Within r²SCAN, harmonic, Ti₂Be₁₇ in R3̄m is found to have a r2SCAN-calculated lowest optical vibrational frequency at Γ (minus sign for imaginary modes) of 224 1/cm, a largest vibrational wavenumber at the Brillouin-zone centre (r2SCAN, LO shift omitted) of 825 1/cm, a lowest r2SCAN vibrational frequency among modes that double the unit cell (negative for an imaginary mode) of 195 1/cm, a max. imag. phonon freq. (r2SCAN, listed as negative, 0 if none) of 0 1/cm, a maximum phonon energy ħω_max (r²SCAN) of 839 1/cm and an average phonon frequency ⟨ω⟩ calculated with r2SCAN of 502 1/cm.

Y₃CuO in Cmcm was studied in r²SCAN, where its average volume per atom equals 20 A^3/atom.

Within r²SCAN, Zr₂AlN MAX phase is found to have a net spin moment of 0.0 μ_B/atom.

Within the RPA on a reaction (on r²SCAN's orbitals), Mg5Rh6Sb in Immm is found to have an energy to release solid magnesium in the random phase approximation of 0.92 eV per Mg atom.

The (21-30) surface of wurtzite GaAs in P63mc was studied in r²SCAN, where its surface energy γ equals 0.6 J/m^2. As measured, GaAs (zinc-blende, F-43m) has a surface energy of 0.86 J/m² ((110) face).

Cu₃TaTe₄ in P4̄3m was studied in r²SCAN+rVV10, where its bulk modulus B0 equals 38 GPa.

Within r²SCAN, FeRh₂Cd in Fm3̄m is found to have a net spin moment of 1.1 μ_B/atom.

CaSi₇N₁₀ in Pc was studied in HSE, where its calculated band gap Eg equals 5.1 eV.

Within r²SCAN, BaMg₂(PO₄)₂ in P3̄ is found to have a bulk modulus B0 of 74 GPa.

Rb₂LiAlF₆ in Fm3̄m was studied in r²SCAN, where its net spin moment equals 0.0 μ_B/atom.

AgIn₅S₈ in Pmma (spin polarisation off) was studied in r²SCAN, where its bulk modulus B0 equals 71 GPa.

Within r²SCAN, Ti₂NbSi₂ in P4/mbm is found to have a net spin moment of 0.0 μ_B/atom.